First-principles data

Formula, Symmetry, System, Functional, Tensile surface stress τ averaged over in-plane directions [N/m]
bismuth niobium oxide Bi4Nb2O11, P-1, "(001)-oriented surface, top layer a half layer of O, then O", DFT (r2SCAN), 0.7